Within MACE-MPA-0 (machine-learned potential), PbCd3Se4 (space group I-42m) is found to have a shear modulus (VRH average) of 5.62 GPa, an E_VRH of 15.98 GPa, a C11 of 41.96 GPa, a C12 of 31.17 GPa, a C13 of 30.70 GPa and a C33 of 38.97 GPa.

the yttrium cobalt tin germanide YCo4Sn2Ge4 (space group I-42m, No. 121) was studied in PET-OMat-S (machine-learned potential), where its C44 equals 65.89 GPa, its νH equals 0.287, its longitudinal sound velocity vl (polycrystalline) equals 5.042 km s⁻¹, its shear sound speed (polycrystalline) equals 2.755 km s⁻¹ and its Debye temperature from elastic constants equals 358.0 K.

The (010) surface of BeZnTe2 (space group Cm) (4.1 Å film) was studied in r²SCAN, where its surface energy per unit area equals 0.28 J/m².

The (11-20) surface of Na2O6TeZr (space group R-3, No. 148) (5.5 Å thick layer) was studied in HSE06, where its valence band maximum below the vacuum level equals 7.04 eV.

A Na-for-Ca substitution (Na_Ca) (next to 8 In, 3 Pt and 2 Sn) in Ca-Pt-In-Sn compound Ca2Pt2In3Sn (space group Cm, No. 8) (1 of 8 replaced) was studied in r2SCAN+SOC, where its near-Fermi-level density of states (DOS, window half-width ≈ 0.4 eV) equals 0.349 states/eV per atom.

Within HISS, a Ru-for-In substitution (Ru_In) in Pd-In compound Pd3In (space group Pm-3m, No. 221) (1 of 8 replaced) is found to have a near-Fermi-level density of states (DOS, window half-width ≈ 0.4 eV) of 0.399 states/eV per atom, an electron spin polarization in an energy window around EF of -5.91 % and a maximum spin magnetic moment on a single atom of 2.876 μ_B.

Within HSEsol, FeCuAs2O6 (space group R3) (remark: doubtful: the cells may be in different spin or electronic states, so their differences needn't come from the stated change) is found to have a maximum spin magnetic moment on a single atom of 3.884 μ_B.

MnP2Rb2S6 (space group P21/c, No. 14) was studied in r²SCAN, where its maximum spin magnetic moment on a single atom equals 4.506 μ_B.